Computed values

Calculations on CeCoIn5 (P4/mmm) with optB86b-vdW yield a lattice parameter a of 4.594 Å and a lattice constant c of 7.492 Å. In the lab, it shows a = 4.613, c = 7.551 Å (tetragonal).